| compound | symmetry | theory | lattice constant a [Å] | lattice constant b [Å] | lattice constant c [Å] | density [g/cm³] | mean distance to the nearest neighbour [Å] | β of the conventional cell [°] |
|---|---|---|---|---|---|---|---|---|
| monoclinic VFeP2S6 | C2 | rVV10 | 5.847 | 10.47 | 6.648 | 3.075 | 2.141 | 106.6 |